DD-r²SCAN run on ferroelectric orthorhombic HfO2, defect pair of a lanthanum dopant on a hafnium site and a lanthanum dopant on a hafnium site, lowest-energy configuration for each charge state (remark: the pair may not be bound; not checked against measurements) finished: lowest principal value of the elastic dipole (positive if it expands the crystal) (charge -2, Fermi level at the valence band top) = 36.0 eV, middle principal value of the elastic dipole (positive if it expands the crystal) (charge -2, Fermi level at the valence band top) = 40.5 eV, highest principal value of the elastic dipole (positive if it expands the crystal) (charge -2, Fermi level at the valence band top) = 55.5 eV
r²SCAN+rVV10 run on Q³ α-cristobalite SiO2(101) surface (4.9 SiOH nm⁻²), band of the C-C stretch of CH3 bonded to C (mixed with the Si-O stretch of O bonded to C and Si; O-C stretch of CH2 bonded to C and O; one mode per cell) at the reacting site after the step O-H* + SiMe3(OEt) → O-SiMe2(OEt)* + CH4, computational cell 1.6 nm² in area (remark: such values missed their lab check in r2SCAN+rVV10; the product may have lower forms) finished: harmonic wavenumber = 946 cm-1
r²SCAN+rVV10 run on zinc blende AlN with In on 12.5% of the cation sites and La on 12.5% of the cation sites, stress-free, one quasi-random Al36In6La6N48 cell finished: volume per cation site = 24.09 Å³
HSE06 run on wurtzite AlN (P6_3mc), defect pair of a nitrogen interstitial and a nitrogen interstitial, charge -1, spin 1/2, about C1 symmetry, nucleus: Al with 5 N at 1.90 to 2.00 Å, 1.91 Å from the atom with the most spin (remark: the isotropic part lacks core polarization) finished: principal ²⁷Al hyperfine value (smallest in size) = 5.27 MHz, principal ²⁷Al hyperfine value (middle in size) = 6.28 MHz, principal ²⁷Al hyperfine value (largest in size) = 17.5 MHz
r²SCAN+rVV10 run on Pca2₁ Hf0.5Zr0.5O2 with Ca on 3.12% and W on 3.12% of the cation sites, stress-free, single Hf15Zr15CaWO64 special quasirandom structure, collective polarization reversal through the nonpolar tetragonal intermediate finished: volume per cation site (at the transition state) = 33.82 Å³, calculated band gap (at the transition state) = 3.2 eV
CCSD(T)//ωB97X-D3(BJ) run on gas-phase dissociative ionization e⁻ + FeCp(NH2) → FeCp⁺ + NH2 + 2 e⁻ (remark: not checked against measurements) finished: thermochemical threshold energy at 0 K = 10.40 eV
HSE06 run on cubic La2O3 (Ia-3), Si on O's site (remark: an unsure finite-size correction) finished: zero phonon line (electron capture at charge +6) = 2.49 eV, relaxation energy (electron capture at charge +6) = 0.79 eV, mean phonon energy (electron capture at charge +6) = 45 meV, lower bound on the Huang Rhys factor (electron capture at charge +6) = 17.8, classical barrier to nonradiative capture (electron capture at charge +6) = 0.91 eV, emission peak if radiative (electron capture at charge +6) = 1.70 eV
HSE06 run on V_Si near the HfO2/Si(001) interface, 4.6 Å into the Si from interface 2, the lower (001) face of Si against HfO2, at a site bonded to 4 Si (remark: one site in one model; one charge is only metastable; this method missed its lab check; includes rebonding) finished: vertical level above valence band of Si (charge +1 to 0) = 0.45 eV, relaxation energy after the vertical transition (charge +1 to 0) = 0.59 eV, mass-weighted displacement ΔQ between the charge states (+1/0) = 15.6 amu^½ Å
r²SCAN run on monoclinic ZrO2, defect pair of a carbon dopant on an oxygen site and a chlorine dopant on an oxygen site, charge +3, on the O site with 3 Zr at 2.05 to 2.16 Å, atom: C with 2 O at 1.44 to 1.53 Å and 5 Zr at 2.44 to 2.83 Å, part of the defect finished: Bader charge of C (ground state) = 0.04 e
r²SCAN run on a-Ga-Zn-O (cation ratio Ga:Zn = 1:2), O atom (bonded to 1 Ga and 3 Zn; 3.60 Å from the defect) at an O vacancy (charge 0; the missing O was bonded to 2 Ga and 1 Zn; nearest metals Zn at 1.5 Å, Ga at 1.9 Å, Ga at 2.4 Å, Zn at 3.2 Å and Zn at 3.4 Å) (remark: such values missed their lab check; a learned potential made the glass) finished: quadrupole coupling C_Q of ¹⁷O = 3.42 MHz, field-gradient asymmetry η = 0.87
RPBE ΔSCF on r²SCAN+rVV10 geometries run on Pt(111)-(2×2) with 0.25 ML of O in fcc sites, C atom (in C9H15Pt; bonded to H, 2 C and Pt; one of 3 alike) of the adsorbed product of the step Pt(MeCp)Me3 → C9H15Pt* + H* (Pt(MeCp)Me3 dissociates at a C-H bond of the ring's methyl), at a coverage of 0.94/nm² (remark: its lab check passed, but had no case like this; the program warned about the relaxation's electronic state; the product may have lower forms) finished: core-level C 1s binding energy (from the Fermi level, calibrated to one measured line) = 284.28 eV
r²SCAN on PBEsol geometries run on cubic AlIr (Pm-3m), randomly distributed N interstitials, 6.1 per 100 lattice sites, initial site selected by a machine-learning potential (remark: the interstitials may not be on their most stable site; many interstitials left their starting site) finished: density of states at the Fermi level = 0.15 states/(eV atom)
rev-vdW-DF2 run on clean titanium (0001) surface, ordered monolayer of the amine C8H19N (R-NH2 → RNH2*, R = octyl), surface density 3.85 molecules per nm², 2 in each cell (remark: r2SCAN+rVV10's magnetism here may be an artefact; without spin, though the layer may be magnetic) finished: number of gauche bonds in the tails = 0 per cell, mean number of bonds to the surface = 1 per molecule, mean bond length from the molecule's N to the surface's Ti = 2.23 Å
rev-vdW-DF2 run on O/Pd(111) penetration TS, 3 O adatoms per cell (5.0 per nm²), the least tightly bound one between its lowest-energy adsorbed and absorbed (up to 2.15 Å deep) states, the rest staying on the surface finished: vibrational frequency of O in the fixed host (lower of two modes across the path) = 577 cm⁻¹, vibrational frequency of O in the fixed host (higher of two modes across the path) = 691 cm⁻¹
RPBE//rev-vdW-DF2 run on dissociation of adsorbed SiH3Cl into adsorbed SiH3 and adsorbed Cl on the Si-terminated (10-12) surface of TaSi2 precovered with 9.2 Cl per nm², slab area 1.53 × 10⁻¹⁴ cm² per cell (remark: the layer has a lower arrangement that the search missed; the barrier may be too high, as the path starts above the reactants' lowest state; the surface itself rearranges; counts from the reactant's rearranged layer; the top may be too high, as its layer is in a higher form than the reactant's; may include a further rebuilding of the surface; the layer is metastable) finished: energy of the transition state relative to the gas-phase reactant = 4.17 eV
r²SCAN ΔSCF on r²SCAN+rVV10 geometries run on clean TiN(100), C atom (bonded to H, 2 C and Co) of intact adsorbed CoCp(CO)2, at a coverage of 0.86/nm² (remark: its lab check passed, but had no case like this; partly dissociated, with a bond stretched by over 18%) finished: core-level C 1s binding energy (from the Fermi level, calibrated to one measured line) = 284.49 eV